Computed values

When cubic MgZrNi4 (space group #216) is calculated with r2SCAN, the enthalpy of formation is -0.38 eV/atom. We ran HSE06 on tetragonal PbGe7 (space group #115) and found that its enthalpy of formation is 0.11 eV/atom. We ran r2SCAN on ScIrCoAl (space group F-43m) and found that its enthalpy of formation is -0.79 eV/atom. We ran PET-OMAD-S (machine-learned potential) on orthorhombic Ti2CuAl (space group #38) and found that its enthalpy of formation is -0.20 eV/atom.